DFT results

## Be5P4F10 (P-4m2)
TASK results
theoretical E$_{g}$,dir^TASK − E$_{g}$,fund^TASK: 0.07 eV

## Si$_{5}$As$_{6}$H$_{2}$ (I$\bar{4}$3m)
TASK results
theoretical E$_{g}$,dir^TASK − E$_{g}$,fund^TASK: 0.03 eV